At the PBEsol level, rhombohedral LiScS2 (R-3m) (biaxial ε∥ = -1%, (0001) plane) shows an out-of-plane strain normal to (0001) of 0.592 %.